{"compound": "cubic Ca2Sn", "space_group": "Fm-3m", "system": "Si substituting for Sn, 1 in 8", "method": "evGW0@r2SCAN", "computed widest gap in the density of states around E_F [eV]": 0.886, "computed HOMO-LUMO gap [eV]": 0.886, "experiment": "undoped Ca2Sn (PbCl2 type, Pnma): band gap = 0.9 eV"}
{"compound": "MgInBi(1 1 0) slab", "space_group": "F-43m", "system": "5.0 Å thick layer", "method": "HSE", "ionization potential (IP) [eV]": 3.7}
{"compound": "V2Pd", "space_group": "Fd-3m", "system": "neutral H interstitial, 24-atom cell, V-rich", "method": "HSE", "remark": "doubtful: it includes the strain energy of another functional's geometry", "E_f [eV]": 0.1}
{"compound": "FeCo3Pd3(0 1 0) slab", "space_group": "Imm2", "system": "8.9 Å thick layer", "method": "r²SCAN", "net spin moment [μB per atom]": 1.4}
{"compound": "Sc4Co2Au", "space_group": "R-3m", "system": "(0001) surface, 21.3 Å film", "method": "GGA-PBEsol", "density of electronic states g(E) within roughly 0.2 eV on either side of the Fermi level [states/eV per atom]": 0.620}
{"compound": "ZrSnO4(0 0 1) slab", "space_group": "C2/c", "system": "7.6 Å thick layer", "method": "DFT-LDA", "computed VBM–CBM gap [eV]": 2.4}
{"compound": "ZnTiO3(0 0 1) slab", "space_group": "P-1", "system": "10.0 Å thick layer", "method": "r2SCAN+D3(BJ)", "ionization potential (IP) [eV]": 7.6}
{"compound": "Ca2VN3", "space_group": "Cmc21", "method": "GGA-PBEsol", "computed widest gap in the density of states around E_F [eV]": 1.864, "computed HOMO-LUMO gap [eV]": 1.864}